interstitial-type Na defect near the boundary of a SiO₂ layer on Si₃N₄, d = 4.4 Å from interface 2 into a-Si₃N₄, bonding: 4 N (q = +1), 4 N (q = -1) by TASK (remark: one site in one model; shallow levels aren't counted) → stable charge with the Fermi level at the VBM of amorphous Si3N4 1 e, stable charge with the Fermi level at the CBM of amorphous Si3N4 -1 e